First-principles data

PBEsol run on Bi4PO4I (C2/m), +0.75% biaxial strain in the (001) plane (remark: doubtful: the gap is so narrow that the bands may be inverted) finished: hole eff. mass (directional harmonic avg.) = 0.392 m0
MACE-MPA-0 (machine-learned potential) run on Mn2CoNi2 (I4mm) finished: second-order elastic constant C44 = 130.6 GPa, polycrystalline Poisson's ratio ν (Hill average) = 0.299, longitudinal wave velocity of the polycrystalline aggregate = 5.901 km s⁻¹, speed of sound (shear waves, polycrystal) = 3.157 km s⁻¹, Debye temperature (elastic) = 472.8 K
PBEsol run on LiPdAl2 (Fm-3m), at 5 GPa finished: DOS near EF (about ±0.2 eV) = 0.220 states/eV per atom, ⟨vF⟩ = 10.74 10⁵ m/s, Voigt–Reuss–Hill shear modulus = 67.70 GPa, VRH-averaged elastic modulus E = 174.0 GPa, second-order elastic constant C11 = 176.7 GPa, second-order elastic constant C12 = 114.2 GPa
PBE run on Mg3Zn4O7 (R3m) finished: lattice parameter a = 3.268 Å, c lattice constant = 55.93 Å, density ρ = 4.300 g/cc, nearest-neighbor distance averaged over all atoms = 1.997 Å
MACE-MPA-0 (machine-learned potential) run on CaMn2PAs (P3m1) finished: E_f = -0.61 eV atom⁻¹
MACE-MPA-0 (machine-learned potential) run on Y2PN (P4/mmm) finished: atomic volume = 19.0 Å³/atom
PBEsol run on PtZnSn8 (C222), on the lattice of NiZnSn8 finished: DOS near EF (about ±0.2 eV) = 0.457 states/eV per atom
WC run on body-centered cubic Sn finished: DOS near EF (about ±0.2 eV) = 0.573 states/eV per atom, ⟨vF⟩ = 14.93 10⁵ m/s, relative total energy (P63/mmc phase taken as zero) = -16.10 meV atom⁻¹
PET-MAD-S 1.6+D3(BJ) (machine-learned potential) run on ScBiAl2O6 (R3), -1.6% uniaxial strain along [1-100] finished: strain energy = 2.417 meV atom⁻¹, uniaxial normal stress (compression negative) = -4.807 GPa
rigid-ion Morse (force field) run on SnSiO4 (Cmmm), +0.5% uniaxial strain along [001] finished: atomic volume = 10.1 Å³/atom
PBEsol run on sigma-Ni2P2O7 (P21/c), -1% biaxial strain in the (001) plane (remark: not the ground state) finished: total magnetic moment per atom = 0.36 μB/atom
PET-OMat-S (machine-learned potential) run on In5C3N (P63mc) finished: bulk elastic modulus = 94 GPa
HSE06@PBE run on In4TeSeS2, 2D sheet (remark: doubtful) finished: CBM depth below vacuum = 4.42 eV
HSE06@PBE run on Se (P21/c), -0.5% biaxial strain in the (001) plane finished: computed min. direct gap = 1.955 eV [experiment: unstrained Se (β, P21/c): band gap 1.74 eV]
PBE run on BaSrNbTiO6 (P4mm), +2.4% biaxial strain in the (001) plane finished: DOS near EF (about ±0.2 eV) = 0.218 states/eV per atom
LDA run on WNBr, sheet finished: DOS near EF (about ±0.2 eV) = 0.493 states/eV per atom